Simulation summary

| Formula | Symmetry | Case | Method | Remark | Result |
|---|---|---|---|---|---|
| gaseous Te(NMe2)(OH) | - | name: (dimethylamido)(hydroxo)tellurium | G0W0@ωB97X-D3(BJ)//ωB97X-D3(BJ) | not checked against measurements | EB of occupied level 8 (numbered from the HOMO, degenerate levels grouped) 15.2 eV; EB of occupied level 9 (numbered from the HOMO, degenerate levels grouped) 15.5 eV; EB of occupied level 10 (numbered from the HOMO, degenerate levels grouped) 15.8 eV; EB of occupied level 11 (numbered from the HOMO, degenerate levels grouped) 16.4 eV; EB of occupied level 12 (numbered from the HOMO, degenerate levels grouped) 19.1 eV; EB of occupied level 13 (numbered from the HOMO, degenerate levels grouped) 21.3 eV |
| bare (001)-oriented monoclinic ZrO2 surface | - | ordered monolayer of the thiol C10H5F17S (R-SH → RS* + H*, R = 1H,1H,2H,2H-perfluorodecyl, H* on a surface anion), 3.73 molecules per nm², 1 per cell | rev-vdW-DF2 | this kind of calculation missed its lab check | height of the monolayer's topmost atom above that of the uncoated surface, excluding hydrogen atoms 13.8 Å |
| amorphous GaZnO_x (Ga/Zn = 5/1) | - | Ga atom (bonded to 5 O; to 4 O without the defect; 2.42 Å from the defect) at interstitial H (charge -1; as a hydroxyl; nearest metals Ga at 2.3 Å, Ga at 2.4 Å, Ga at 2.4 Å, Zn at 2.7 Å and Ga at 3.1 Å) | LAK on r2SCAN geometries | such values missed their lab check; a learned potential made the glass; metals trap two of the electrons; includes a lasting rearrangement of the glass | C_Q (e²qQ/h) of ⁷¹Ga -17.5 MHz |
| orthorhombic Hf0.5Zr0.5O2(100)/amorphous SiO2 stack | - | added Al atom (bonded to 4 O at 1.75 to 1.85 Å; 0.9 Å into the orthorhombic Hf0.5Zr0.5O2 from the interface) at an O vacancy with 2 Al in place of Zr and Hf beside it (charge 0; 1.2 Å into the orthorhombic Hf0.5Zr0.5O2 from the interface) in a stack | hybrid DFT (HSE06) | one small model of the interface; the alloy is an ordered stand-in | ground-state IAO charge of Al 1.29 e |
| Ta (tantalum) | Im-3m, no. 229 | Ir_i diffusion | optB86b-vdW on r2SCAN geometries | the same calculation in r2SCAN missed its lab check | energy of the highest transition state relative to the substitutional impurity 4.76 eV |
| amorphous 3:2:1 indium-gallium-zinc oxide | - | Ga atom (bonded to 4 O at 1.83 to 1.89 Å) (the lower in coupling of 2 such), defect-free, quenched sample 8 | HSE06 on r2SCAN geometries | such values missed their lab check; a learned potential made the glass | C_Q (e²qQ/h) of ⁷¹Ga -19.6 MHz |
| amorphous In3GaZn2O8 with an amorphous Al2O3 overlayer | - | Zn atom (bonded to 4 O at 1.88 to 2.02 Å; 1.5 Å from the defect's centre; 2.3 Å into the amorphous In3GaZn2O8 from the interface) at an In vacancy with added H (charge -2; 2.3 Å into the amorphous In3GaZn2O8 from the interface) in a stack | r2SCAN ΔSCF on HSE06 geometries | atoms' shifts narrowly missed their lab check; one small model of the interface; includes a wider rearrangement of the stack; atoms move off their sites | defect-induced shift in the Zn 2p binding energy of the same atom -0.59 eV |
| Si3N4(0001) (β phase, OH: 6.0 nm⁻², NH: 6.0 nm⁻²) | - | Al atom (bonded to 3 Cl, and to O of the surface) of intact adsorbed AlCl3, coverage 0.67 per nm² | HSE06 ΔSCF on r2SCAN+rVV10 geometries | its lab check passed, but had no case like this; the surface is metastable, as it has a lower form; its calibration, in a metal, may not carry over; a bond of the surface opens | binding energy Eb of the aluminum 2p3/2 level with respect to the vacuum level of the surface without adsorbates (calibrated to one measured line) 80.30 eV |
| Al2SiO5 glass | - | reaction Si-O + HCl → Si-Cl + H-O of one molecule with one Si-O bond, at one 1.57 Å bond picked for a low transition state, with the attacked Si bonded to 4 O, and the leaving O to 1 Si and 1 Al at an angle of 134° to the bond | r2SCAN+rVV10 | a learned potential made the glass; other bonds change too; the attacked bond doesn't fully break; includes a lasting rearrangement of the glass | ΔE_ZPE for the reaction (starting from the free gas and the empty glass) 0.15 eV |
| the reaction TiCpCl3(g) + 7/2 SiHCl3(g) + 6 H2(g) → TiSi2(s) + 3/2 SiCl2(g) + 5/2 C2H4(g) + 21/2 HCl(g) | - | - | ωB97M-V with measured sublimation enthalpies and rev-vdW-DF2's formation energy of the solid | this method missed its lab check | 298 K reaction enthalpy 10.21 eV |
| SiH2CH3* on Co/Si-terminated CoSi(100) bearing 3.2 pre-adsorbed N,N′-dimethylacetamidinate (Me-amd) ligands per nm² | - | 1.56 nm² cell, Me-amd: N,N'-dimethylacetamidinate | rev-vdW-DF2 | the layer has a lower arrangement that the search missed | shortest Si–Co bond length between adsorbate and surface 2.32 Å; internal C-H bond length of the adsorbate 1.10 Å; internal C-Si bond length of the adsorbate 1.95 Å; length of the longest Si-H bond within the adsorbed species 1.53 Å |
| MoSi2 (molybdenum disilicide) | I4/mmm, no. 139 | Ga substituting for Si | optB86b-vdW on r2SCAN geometries | not checked against measurements; may not be converged with the cell's size | defect formation energy of dissolved Ga, chemical potentials fixed by bulk Ga and bulk Si 0.48 eV |
| tetragonal rutile tin dioxide | - | Tc substituting for Sn, charge 0, spin 3/2, about D2h symmetry, nucleus: Sn with 6 O at 2.06 to 2.07 Å, 3.19 Å from the atom with the most spin, mean of 2 alike | DD-PBE0 on HSE06 geometries | the isotropic part lacks core polarization | ¹¹⁹Sn isotropic hyperfine parameter -180 MHz; anisotropic part (A∥ − a)/2 of the ¹¹⁹Sn hyperfine interaction -4.01 MHz |
| cubic aluminum antimonide | - | Ba substituting for Al | hybrid DFT (HSE06) | unreliable, as a larger cell changes the relaxation energy greatly; not checked against measurements | reorganization energy for electron capture by the q = 0 defect 0.32 eV; mean phonon energy Eph for capture of an electron by the 0 charge state 18 meV |
| hexagonal gallium nitride | - | complex formed by Zn substituting for Ga and Mn substituting for Ga, charge 0, spin 3/2, about Cs symmetry, nucleus: Ga with 4 N at 1.91 to 2.00 Å, 3.2 Å from the atom with the most spin, mean of 2 alike | r2SCAN on HSE06 geometries | - | ⁶⁹Ga quadrupole coupling constant 16.0 MHz; net spin within the atom's Voronoi cell 0.012 electrons |
| B_Si near the HfO2/Si(001) interface | - | 0.0 Å into the amorphous HfO2 from interface 1, the upper (001) face of Si against HfO2 | TASK | one site in one model; a metastable level in HSE06; includes a wider rearrangement of the stack; the same calculation in HSE06 missed its lab check | Fermi energy relative to the Si VBM at which charge states +1 and 0 are equally stable 0.51 eV |